compound; space group; system; theory; remark; result
Cd₃Hg₂STe₄; P1, triclinic; substitutional In impurity at the Cd site (next to 4 Te), 1 of 9 replaced; DFT (PBEsol); doubtful; substitution energy 0.6 eV
Pb₄S₂SeTe; R3̄m, rhombohedral; (101̄0)-oriented surface, thickness t = 3.7 Å; DFT (PBEsol); -; electron affinity 3.9 eV
MoPt₁₀Ta₅; Immm, orthorhombic; -; DFT (PBEsol); -; bulk modulus 280 GPa
Ag₆Al; -; (101) surface slab, approximately 9 Å thick, {771} in cubic notation, with gold replacing the outermost silver; GAM; doubtful; density of states within about 0.2 eV of the Fermi level 0.307 states/eV per atom
Cs2RbScF6; Fm-3m; -; SevenNet-0 (machine-learned potential); -; volume 22 Å³/atom
Ir₂Lu₅; C2/c, monoclinic; -; BLYP; doubtful: it includes the strain energy of another functional's geometry; energy of formation -0.8 eV/atom
Li₂NiO₂; P3̄m1, trigonal; (0001)-oriented surface, thickness t = 14.8 Å; rigid-ion Morse (force field); -; surface energy 0.7 J/m2
Hf2TaGe6; C222; neutral Ge vacancy (next to 5 Ge, 4 Hf and 1 Ta), 36-atom cell, from the pure elements; r²SCAN+SOC; doubtful: it includes the strain energy of another functional's geometry; defect formation energy 2.0 eV
Al₃B₃N₃P₂Sb; P31m, trigonal; -; MACE-MPA-0 (machine-learned potential); -; volume 13 Å³/atom
orpiment (diarsenic trisulfide); P2₁/c, monoclinic; substitutional Sb impurity at the S site (site 1 of 3), 1 of 24 replaced; MS1; doubtful: it includes the strain energy of another functional's geometry; substitution energy 1.4 eV
Ca2YAg; P4mm; -; HSE06 hybrid DFT; -; "density of states within about 0.2 eV of the Fermi level 0.888 states/eV per atom; mean Fermi velocity 3.465 10⁵ m/s"
In5Ga3As4Sb4; P1; -; vdW-DF3-opt2; -; computed gap between filled and empty levels 0.000 eV
CdSe₃Zn₂; I4̄m2, tetragonal; -; r²SCAN+D3(BJ)-ATM; -; "computed widest gap near the Fermi level 1.494 eV; computed gap between filled and empty levels 1.494 eV"
Y3Ag3SnSe8; R-3m; neutral Y vacancy, 30-atom cell; HSE06 hybrid DFT; -; "computed widest gap near the Fermi level 0.331 eV; computed gap between filled and empty levels 0.000 eV"
AgRh₄Sn₃Sr₂; P4̄m2, tetragonal; neutral vacancy on the Sn sublattice (4-fold site), 30 atoms per supercell; r2SCAN meta-GGA; -; density of states within about 0.4 eV of the Fermi level 0.415 states/eV per atom
BiScZr; -; (001) surface slab, about 8 Å thick, orientation given in the ordered crystal's axes, with lithium in place of the outermost scandium; HSE06 hybrid DFT; -; work function 3.9 eV